DFT results

ZnMgHg₂Cd₂Te₆ in C2; DFT-LDA (remark: doubtful: it includes the strain energy of another functional's geometry); mixing energy relative to CdHgZnTe₃ and CdHgMgTe₃ in the Imm2 structure: 0.067 meV atom⁻¹